Relaxed structures from a DFT study of CoCp(CO)2 adsorbed on bare β-Ga2O3(010)

They can include metastable forms and reference structures, such as a clean host or a free molecule. Learned potentials proposed many of the starting structures, and made any amorphous part.

A slab (C7CoGa48H5O74), relaxed in r2SCAN+rVV10 with the first 40 atoms held:
135
Lattice="11.595 0 0 -2.9132 11.8541 0 0 0 29" pbc="T T F"
O 1.456 0.069 5.014
O 7.253 0.069 5.014
O 1.499 3.641 5.036
O 7.296 3.641 5.036
O 4.134 3.983 5
O 9.931 3.983 5
O -1.263 7.878 5.001
O 4.535 7.878 5.001
O 1.372 8.219 5.035
O 7.17 8.219 5.035
O 1.415 11.791 5.014
O 7.213 11.791 5.014
Ga 1.415 1.8 5.404
Ga 7.213 1.8 5.404
Ga -0.049 4.481 5.366
Ga 5.748 4.481 5.366
Ga 2.92 7.38 5.366
Ga 8.718 7.38 5.366
Ga 1.456 10.06 5.404
Ga 7.253 10.06 5.404
Ga 4.34 0.983 6.488
Ga 10.137 0.983 6.488
Ga 3.006 4.064 6.47
Ga 8.803 4.064 6.47
Ga -0.135 7.796 6.471
Ga 5.663 7.796 6.471
Ga -1.469 10.877 6.488
Ga 4.329 10.877 6.488
O 0.099 5.854 6.574
O 5.896 5.854 6.574
O 2.772 6.006 6.574
O 8.57 6.006 6.574
O 0.068 2.008 6.723
O 5.866 2.008 6.723
O 2.818 2.07 6.684
O 8.616 2.07 6.684
O 0.053 9.79 6.684
O 5.85 9.79 6.684
O 2.803 9.852 6.723
O 8.6 9.852 6.723
O 7.286 0.033 8.048
O -1.309 7.772 8.047
O 4.294 0.044 8.131
O 1.586 3.883 8.137
O 4.178 4.093 8.112
O 9.976 4.074 8.053
O 4.502 7.764 8.074
O 1.307 7.971 8.104
O 7.128 7.971 8.12
O -1.423 11.84 8.108
O 7.16 11.851 8.089
Ga 1.355 1.905 8.194
Ga 7.093 1.929 8.238
O 7.344 3.888 8.152
Ga 0.019 4.893 8.189
Ga 5.793 4.954 8.223
Ga 2.866 6.942 8.197
Ga 8.673 6.928 8.187
Ga 1.52 9.976 8.22
Ga 7.347 9.95 8.257
Ga -0.117 7.789 9.522
Ga 5.719 7.863 9.545
Ga 4.327 10.818 9.495
Ga 10.096 0.97 9.617
O 0.071 1.931 9.613
Ga 8.818 4.021 9.559
O 0.097 9.776 9.633
O 5.872 9.775 9.588
Ga 4.315 1.039 9.703
O 5.943 1.873 9.737
O 8.559 2.043 9.706
O 2.745 2.071 9.691
Ga 3.023 4.063 9.66
O 0.104 5.892 9.705
O 8.605 5.913 9.689
O 2.901 5.989 9.745
O 2.737 9.919 9.686
Ga -1.438 10.841 9.656
O 5.805 5.958 9.77
O 8.525 10.013 9.754
O -1.363 7.871 11.001
Ga 1.244 1.904 11.087
O 10.085 3.981 11.061
O 1.385 8.006 11.12
O 7.233 8.017 11.11
O 4.488 11.666 11.129
O 1.549 0.017 11.191
O 7.324 3.847 11.155
O 1.614 3.866 11.198
O 4.223 3.932 11.204
Ga 1.446 9.938 11.207
O 1.296 11.84 11.203
O 10.094 0.077 11.267
Ga 7.165 1.837 11.264
Ga 5.779 4.897 11.34
Ga 0.058 4.953 11.343
Ga 8.725 6.87 11.286
Ga 2.916 6.953 11.34
O 4.407 8.153 11.25
Ga 7.591 10 11.459
Ga 4.424 10.08 12.118
Ga 8.762 4.135 12.408
Ga 5.914 7.716 12.433
Ga -0.09 7.786 12.375
Ga 10.239 1.474 12.455
O 0.247 2.122 12.61
O 6.106 1.74 12.731
Ga 2.969 4.153 12.677
O 0.081 9.614 12.669
O 2.742 10.27 12.74
Ga 5.166 0.256 12.78
O 8.724 2.326 12.836
O 8.667 5.871 12.789
O 0.01 6.05 12.784
O 2.916 5.966 12.807
O 5.828 5.994 12.791
O 5.995 9.541 12.833
Ga -1.315 10.838 12.78
O 8.734 9.965 12.852
O 1.768 0.412 14.027
O 3.95 0.36 14.17
C 2.86 1.059 14.207
H 4.834 5.052 14.323
H 5.697 2.533 14.669
Co 2.909 2.898 14.728
C 1.194 3.119 14.811
C 4.427 4.329 15.021
O 0.107 3.348 15.085
C 4.919 3.012 15.248
C 3.351 4.556 15.927
H 2.74 5.444 15.963
C 4.162 2.438 16.312
H 4.279 1.438 16.699
C 3.2 3.389 16.735
H 2.457 3.242 17.504

A slab (C7CoGa48H5O74), relaxed in r2SCAN+rVV10 with the first 40 atoms held:
135
Lattice="11.595 0 0 -2.9132 11.8541 0 0 0 29" pbc="T T F"
O 1.456 0.069 5.014
O 7.253 0.069 5.014
O 1.499 3.641 5.036
O 7.296 3.641 5.036
O 4.134 3.983 5
O 9.931 3.983 5
O -1.263 7.878 5.001
O 4.535 7.878 5.001
O 1.372 8.219 5.035
O 7.17 8.219 5.035
O 1.415 11.791 5.014
O 7.213 11.791 5.014
Ga 1.415 1.8 5.404
Ga 7.213 1.8 5.404
Ga -0.049 4.481 5.366
Ga 5.748 4.481 5.366
Ga 2.92 7.38 5.366
Ga 8.718 7.38 5.366
Ga 1.456 10.06 5.404
Ga 7.253 10.06 5.404
Ga 4.34 0.983 6.488
Ga 10.137 0.983 6.488
Ga 3.006 4.064 6.47
Ga 8.803 4.064 6.47
Ga -0.135 7.796 6.471
Ga 5.663 7.796 6.471
Ga -1.469 10.877 6.488
Ga 4.329 10.877 6.488
O 0.099 5.854 6.574
O 5.896 5.854 6.574
O 2.772 6.006 6.574
O 8.57 6.006 6.574
O 0.068 2.008 6.723
O 5.866 2.008 6.723
O 2.818 2.07 6.684
O 8.616 2.07 6.684
O 0.053 9.79 6.684
O 5.85 9.79 6.684
O 2.803 9.852 6.723
O 8.6 9.852 6.723
O 7.286 0.033 8.049
O -1.309 7.772 8.047
O 4.294 0.044 8.132
O 1.586 3.884 8.137
O 4.178 4.093 8.112
O 9.976 4.074 8.053
O 4.502 7.765 8.074
O 1.307 7.971 8.105
O 7.128 7.971 8.12
O -1.423 11.84 8.108
O 7.16 11.851 8.089
Ga 1.355 1.905 8.194
Ga 7.093 1.928 8.239
O 7.344 3.887 8.152
Ga 0.018 4.893 8.189
Ga 5.793 4.954 8.222
Ga 2.866 6.942 8.197
Ga 8.673 6.928 8.187
Ga 1.521 9.976 8.221
Ga 7.347 9.95 8.257
Ga -0.117 7.789 9.522
Ga 5.718 7.864 9.545
Ga 4.327 10.819 9.497
Ga 10.096 0.971 9.616
O 0.071 1.931 9.612
Ga 8.818 4.02 9.559
O 0.097 9.776 9.634
O 5.871 9.776 9.589
Ga 4.315 1.039 9.704
O 5.942 1.872 9.739
O 8.559 2.042 9.707
O 2.745 2.071 9.691
Ga 3.022 4.064 9.659
O 0.104 5.893 9.705
O 8.604 5.913 9.689
O 2.901 5.99 9.746
O 2.737 9.92 9.687
Ga -1.438 10.841 9.657
O 5.805 5.959 9.769
O 8.526 10.012 9.754
O -1.363 7.871 11.002
Ga 1.244 1.903 11.086
O 10.085 3.98 11.061
O 1.385 8.007 11.121
O 7.233 8.018 11.11
O 4.488 11.667 11.131
O 1.549 0.017 11.192
O 7.324 3.846 11.155
O 1.614 3.866 11.198
O 4.223 3.932 11.202
Ga 1.446 9.939 11.208
O 1.295 11.841 11.205
O 10.094 0.077 11.266
Ga 7.163 1.837 11.268
Ga 5.78 4.897 11.337
Ga 0.058 4.954 11.343
Ga 8.724 6.87 11.287
Ga 2.916 6.954 11.341
O 4.407 8.154 11.25
Ga 7.592 10 11.459
Ga 4.423 10.081 12.121
Ga 8.762 4.135 12.408
Ga 5.913 7.717 12.433
Ga -0.09 7.786 12.376
Ga 10.239 1.473 12.454
O 0.246 2.121 12.607
O 6.102 1.741 12.736
Ga 2.969 4.153 12.674
O 0.08 9.614 12.67
O 2.741 10.271 12.743
Ga 5.162 0.258 12.784
O 8.723 2.325 12.835
O 8.671 5.87 12.789
O 0.014 6.049 12.784
O 2.922 5.966 12.808
O 5.834 5.993 12.788
O 5.994 9.541 12.834
Ga -1.316 10.838 12.781
O 8.733 9.965 12.853
O 1.765 0.412 14.028
O 3.946 0.361 14.175
C 2.856 1.06 14.209
H 4.901 4.984 14.29
H 5.678 2.456 14.743
Co 2.901 2.902 14.725
C 1.186 3.122 14.8
C 4.456 4.295 15
O 0.098 3.354 15.072
C 4.902 2.974 15.287
C 3.368 4.589 15.873
H 2.784 5.497 15.86
C 4.103 2.462 16.353
C 3.164 3.459 16.719
H 4.182 1.475 16.781
H 2.398 3.364 17.473
